crystal; space group; system; functional; remark; result
GaAl; R-3m; Sn substituting for Ga, 25% Sn; RPBE; doubtful: the k-mesh, or the interpolation on it, may be too coarse; D(E) averaged from about 0.4 eV below to about 0.4 eV above E_F 0.409 states/eV per atom
CrN₃TiZr; P3m1, trigonal; neutral Ti-on-Zr antisite, 24-atom cell; AM05; -; "D(E) averaged from about 0.4 eV below to about 0.4 eV above E_F 0.443 states/eV per atom; spin polarization near the Fermi level 6.89 %; cell spin magnetic moment 8.561 μB; largest local spin magnetic moment μ_spin 2.215 μB"
Co₃S₄ (tricobalt tetrasulfide); I4₁/amd, tetragonal; Ga-on-Co substitution (4-fold site), 1 in 12; PBEsol; -; "D(E) averaged from about 0.4 eV below to about 0.4 eV above E_F 0.618 states/eV per atom; cell spin magnetic moment 0.013 μB; largest local spin magnetic moment μ_spin 0.007 μB"
Ba₂NbO₆Ti; P4/mmm, tetragonal; La-on-Ba substitution, 1 in 6; PBEsol; -; D(E) averaged from about 0.4 eV below to about 0.4 eV above E_F 0.243 states/eV per atom
Pd6Si2Ge; P-6; -; PW91; -; D(E) averaged from about 0.4 eV below to about 0.4 eV above E_F 0.215 states/eV per atom
NbRu₂Ti; Fm3̄m, cubic; -; PBE; -; D(E) averaged from about 0.4 eV below to about 0.4 eV above E_F 0.848 states/eV per atom
Co₂IrNi; P3m1, trigonal; Fe-on-Ni substitution (next to 6 Co and 6 Ni), 25% Fe; PBEsol; doubtful; "D(E) averaged from about 0.4 eV below to about 0.4 eV above E_F 1.297 states/eV per atom; spin polarization near the Fermi level -22.14 %; cell spin magnetic moment 18.04 μB"
CGeSi₂; P3m1, trigonal; neutral C vacancy (site 1 of 3), 36-atom cell; GFN1-xTB (tight binding); -; D(E) averaged from about 0.4 eV below to about 0.4 eV above E_F 0.166 states/eV per atom